| Crystal | Space group | Case | Theory | Remark | Result |
|---|---|---|---|---|---|
| TiAu2 | I4/mmm, tetragonal | +1.6% strain applied along the [100] axis | PBEsol | without LO-TO splitting | highest optical phonon frequency at Γ 228 cm-1 |
| ordered Si0.25Ge0.75S | Cm, monoclinic | - | HSE06+D3(BJ) | - | maximum zone-centre phonon frequency ω_max of the modelled cell 546.7 cm-1; SiS–GeS mixing energy (Cmc21 endmembers as reference) 0.517 meV/atom |
| ZrP2O6F2 | P-3m1, trigonal | - | r2SCAN+D3(BJ) | - | frequency of the lowest Γ-point optical mode (negative values denote imaginary frequencies) 24.48 cm-1 |
| Ag3AuTeSe | R3, rhombohedral | -1.6% biaxial strain parallel to (0001) | HSE06 | - | strain perpendicular to the (0001) plane 0.762 % |
| Sc2InGa2N5 | I4mm, tetragonal | - | PBEsol | - | theoretical minimum direct band gap 0.761 eV |
| Na2BaSrAs2 | P-4m2, tetragonal | - | SCAN+rVV10 | - | V/N 32.4 A^3/atom |
| MgNbNi2 | P4/mmm, tetragonal | - | HSEsol | - | bulk elastic modulus 144 GPa |
| HgPbF6 | R-3, rhombohedral | - | PBEsol | - | V/N 16.7 A^3/atom |
| In2AlNAs2 | Cm, monoclinic | - | HSE06 | - | V/N 21.4 A^3/atom |
| BeCd2Te3 | P3m1 | +2.4% biaxial strain in the (0001) plane | PBEsol+D3(BJ) | - | total energy per atom referenced to zero strain 7.668 meV/atom; average of the two in-plane principal stresses (tension taken as positive) 1.819 GPa |
| InGaAl3P5 | Imm2 | - | optB88-vdW | - | theoretical electronic band gap 1.68 eV |
| ordered Mg0.5Cd0.5O | Pmmn, orthorhombic | - | r2SCAN | without LO-TO splitting | highest optical phonon frequency at Γ 526 cm-1 |
| CdZnSn2As4 | I-4, tetragonal | - | r2SCAN | - | lattice parameter a 5.993 Å; c 11.94 Å; ρ 5.539 g/cm^3; avg. NN distance rNN 2.537 Å; min. Sn–1NN distance 2.619 Å; maximum first-shell Sn–neighbour separation r_max 2.634 Å |
| TlSiS3 | P-31m, trigonal | - | HSE06+D3 | without LO-TO splitting | highest optical phonon frequency at Γ 559 cm-1 |
| wurtzite CdTe | P63mc | -0.5% uniaxial strain along [0001] | optB88-vdW | - | total energy per atom referenced to zero strain 0.223 meV/atom; σ (uniaxial, tension positive) -0.238 GPa |
| NiAuBi3 | P21/m, monoclinic | - | r2SCAN | - | lattice parameter a 7.759 Å; unit-cell parameter b 4.069 Å; c 8.000 Å; ρ 11.72 g/cm^3; avg. NN distance rNN 2.740 Å; angle between the a and c axes of the conventional cell 98.20 deg |